{"compound": "InGaZnO4 with an amorphous structure", "system": "O atom (bonded to 3 In; 3.25 Å from the defect) at an O vacancy (charge 0; the missing O was bonded to 3 In and 1 Ga; nearest metals Ga at 1.8 Å, In at 2.0 Å, In at 2.3 Å, In at 2.6 Å and Ga at 3.6 Å)", "method": "LAK on r²SCAN geometries", "remark": "such values missed their lab check; a learned potential made the glass; it may ionize in a larger cell", "electric quadrupole coupling constant C_Q of the O-17 nucleus [MHz]": 4.06}
{"compound": "Ga2O3 with an amorphous structure", "system": "O atom (bonded to 3 Ga; 3.54 Å from the defect) at interstitial H (charge -1; as H on metal; nearest metals Ga at 1.6 Å, Ga at 1.7 Å, Ga at 2.5 Å, Ga at 2.6 Å and Ga at 3.2 Å)", "method": "LAK on r²SCAN geometries", "remark": "such values missed their lab check; a learned potential made the glass; usually not the lowest form at this charge", "electric quadrupole coupling constant C_Q of the O-17 nucleus [MHz]": 4.98}
{"compound": "a-In–Ga–Zn–O with cation ratio In:Ga:Zn = 2:1:1", "system": "O atom (bonded to 2 In and 1 Zn at 1.98 to 2.20 Å), pristine structure from quench run 1", "method": "HSE06 on r²SCAN geometries", "remark": "such values missed their lab check; a learned potential made the glass", "electric quadrupole coupling constant C_Q of the O-17 nucleus [MHz]": 1.98}
{"compound": "amorphous In-Ga-Zn oxide (In:Ga:Zn = 1:2:1)", "system": "O atom (bonded to 3 Ga; 3.32 Å from the defect) at an O vacancy holding two H (charge 0; as two H on metals; the missing O was bonded to 3 In; nearest metals In at 2.1 Å, In at 2.1 Å, In at 2.1 Å, Ga at 3.2 Å and Zn at 3.7 Å)", "method": "HSE06 on r²SCAN geometries", "remark": "such values missed their lab check; a learned potential made the glass", "electric quadrupole coupling constant C_Q of the O-17 nucleus [MHz]": 6.48}